r2SCAN+rVV10 gives amorphous arsenic-tellurium-selenium (10 at.% As, 29 at.% Te and 61 at.% Se) (remark: a learned potential made the glass) a material density of 4.835 g/cm³, a tensile modulus of 15.3 GPa, an average coordination number Z of 2.19, an average bond distance of 2.524 Å and a ΔEf of 0.0713 eV per atom.
r2SCAN+rVV10 predicts that amorphous In-Sn-Al-Zr-O (cation ratio In:Sn:Al:Zr = 38:24:21:17) (remark: a learned potential made the glass) has a material density of 5.893 g/cm³, a tensile modulus of 127 GPa, an avg. CN of cations of 5.67, an average bond distance of 2.069 Å and a ΔEf of -2.39 eV per atom.
r2SCAN+rVV10 predicts that amorphous Hf37.9O34.8N27.3 (remark: a learned potential made the glass) has a material density of 9.943 g/cm³, a tensile modulus of 167 GPa, an avg. CN of cations of 5.91, an average bond distance of 2.132 Å and a ΔEf of -2.80 eV per atom.
r2SCAN+rVV10 predicts that amorphous Hf-Ba-O (cation ratio Hf:Ba = 54:46) (remark: a learned potential made the glass) has a material density of 7.018 g/cm³, a tensile modulus of 62.6 GPa, an avg. CN of cations of 6.15, an average bond distance of 2.420 Å and a ΔEf of -3.49 eV per atom.
r2SCAN with HSE06's shift predicts that amorphous In67Mg19W14 oxide (remark: a learned potential made the glass) has a calculated Tauc band gap of 3.17 eV and a n (λ = 633 nm) of 2.058.
DFT-r2SCAN predicts that amorphous Ti-Ba-Nb-O (cation ratio Ti:Ba:Nb = 49:36:15) (remark: a learned potential made the glass) has a static dielectric constant of 20.8.
r2SCAN+rVV10 gives amorphous Ga29Ge13Se58 (remark: a learned potential made the glass) a material density of 4.676 g/cm³, a tensile modulus of 32.7 GPa, an average coordination number Z of 3.09, an average bond distance of 2.459 Å and a ΔEf of -0.479 eV per atom.
r2SCAN with HSE06's shift predicts that amorphous Zr-Ti-La-O (cation ratio Zr:Ti:La = 54:35:11) (remark: a learned potential made the glass) has a calculated Tauc band gap of 4.34 eV and a n (λ = 633 nm) of 2.225.
r2SCAN+rVV10 predicts that amorphous C94Si6 at 3.318 g/cm³ (remark: a learned potential made the glass) has a tensile modulus of 743 GPa, an average coordination number Z of 3.91, an average bond distance of 1.584 Å, a ΔEf of 0.609 eV per atom and a P of 12 GPa.
DFT-r2SCAN gives amorphous Al56Hf39Ti5 oxide (remark: a learned potential made the glass) a static dielectric constant of 13.6.
DFT-r2SCAN gives amorphous Al16.9B16.5Si10O30N26.6 (remark: a learned potential made the glass) a static dielectric constant of 6.97.
r2SCAN with HSE06's shift predicts that amorphous Ge32As13Te55 (remark: a learned potential made the glass; this method failed a lab check: Tauc gap, between like materials) has a calculated Tauc band gap of 0.458 eV.
r2SCAN with HSE06's shift predicts that amorphous IGTO (In:Sn:Ga = 47:39:14) (remark: a learned potential made the glass) has a n (λ = 633 nm) of 2.081.
r2SCAN+rVV10 predicts that amorphous Si23.6Al6.1B5.7Sr5.3O38N21.4 (remark: a learned potential made the glass) has a material density of 2.917 g/cm³, a tensile modulus of 115 GPa, an avg. CN of cations of 4.26, an average bond distance of 1.875 Å and a ΔEf of -2.29 eV per atom.
DFT-r2SCAN predicts that amorphous As30Ge30Se40 (remark: a learned potential made the glass) has a static dielectric constant of 14.0.
r2SCAN with HSE06's shift gives amorphous (Sn0.76Ge0.24)O2 (remark: a learned potential made the glass) a calculated Tauc band gap of 2.42 eV and a n (λ = 633 nm) of 2.002.
r2SCAN with HSE06's shift gives amorphous Ge35As34Se31 (remark: a learned potential made the glass) a n (λ = 1550 nm) of 3.696.
DFT-r2SCAN gives amorphous Hf21.2Zr13O60.5N5.3 (remark: a learned potential made the glass) a static dielectric constant of 21.7.
r2SCAN with HSE06's shift gives amorphous Ti-La-Te-O (cation ratio Ti:La:Te = 55:26:19) (remark: a learned potential made the glass) a calculated Tauc band gap of 3.75 eV and a n (λ = 633 nm) of 2.235.
r2SCAN+rVV10 predicts that amorphous Hf-Si-Ba-Al-O (cation ratio Hf:Si:Ba:Al = 67:14:13:6) (remark: a learned potential made the glass) has a material density of 7.403 g/cm³, a tensile modulus of 109 GPa, an avg. CN of cations of 6.00, an average bond distance of 2.166 Å and a ΔEf of -3.56 eV per atom.
DFT-r2SCAN gives amorphous cobalt-nickel-niobium (63 at.% Co, 23 at.% Ni and 14 at.% Nb) (remark: a learned potential made the glass) a material density of 8.927 g/cm³, an average coordination number Z of 12.3, an average bond distance of 2.557 Å and a ΔEf of 0.0672 eV per atom.
r2SCAN with HSE06's shift predicts that amorphous Ge/P-doped SiO2 (12 cation % Ge and 8 cation % P) (remark: a learned potential made the glass) has a calculated Tauc band gap of 5.71 eV and a n (λ = 633 nm) of 1.477.
r2SCAN+rVV10 gives amorphous gallium-arsenic-antimony-selenium (16 at.% Ga, 33 at.% As, 21 at.% Sb and 30 at.% Se) (remark: a learned potential made the glass) a material density of 5.191 g/cm³, a tensile modulus of 33.4 GPa, an average coordination number Z of 3.07, an average bond distance of 2.558 Å and a ΔEf of -0.175 eV per atom.
r2SCAN with HSE06's shift gives amorphous Hf-Al-Zr-Ba-O (cation ratio Hf:Al:Zr:Ba = 60:16:16:8) (remark: a learned potential made the glass) a calculated Tauc band gap of 5.41 eV and a n (λ = 633 nm) of 2.020.
r2SCAN with HSE06's shift gives amorphous Si20.6Al13.6Y4.7O45.8N15.3 (remark: a learned potential made the glass) a calculated Tauc band gap of 5.27 eV and a n (λ = 633 nm) of 1.752.
r2SCAN with HSE06's shift gives amorphous Nb-Ta-Ti-O (cation ratio Nb:Ta:Ti = 40:37:23) (remark: a learned potential made the glass) a calculated Tauc band gap of 4.21 eV and a n (λ = 633 nm) of 2.191.
r2SCAN+rVV10 gives amorphous B0.542N0.458:H (17 at.% H, ρ = 2.415 g/cm³) (remark: a learned potential made the glass) a tensile modulus of 269 GPa, an average coordination number Z of 3.47, an average bond distance of 1.520 Å, a ΔEf of -0.685 eV per atom and a P of 4.9 GPa.
r2SCAN+rVV10 predicts that amorphous Zr28.3La7.5O57.2N7.1 (remark: a learned potential made the glass) has a material density of 5.672 g/cm³, a tensile modulus of 123 GPa, an avg. CN of cations of 6.40, an average bond distance of 2.224 Å and a ΔEf of -3.45 eV per atom.
r2SCAN with HSE06's shift predicts that amorphous germanium-arsenic-selenium (37 at.% Ge, 21 at.% As and 42 at.% Se) (remark: a learned potential made the glass) has a n (λ = 1550 nm) of 3.409.
DFT-r2SCAN gives amorphous Fe58B24Co18 (remark: a learned potential made the glass) a material density of 7.477 g/cm³, an average coordination number Z of 12.1, an average bond distance of 2.438 Å and a ΔEf of -0.00940 eV per atom.
r2SCAN+rVV10 predicts that amorphous ITZO (Sn:In:Zn = 52:37:11) (remark: a learned potential made the glass) has a material density of 6.591 g/cm³, a tensile modulus of 116 GPa, an avg. CN of cations of 5.63, an average bond distance of 2.097 Å and a ΔEf of -1.75 eV per atom.
r2SCAN with HSE06's shift predicts that amorphous Zr-Ti-Si-Y-O (cation ratio Zr:Ti:Si:Y = 39:29:17:15) (remark: a learned potential made the glass) has a calculated Tauc band gap of 4.56 eV and a n (λ = 633 nm) of 2.060.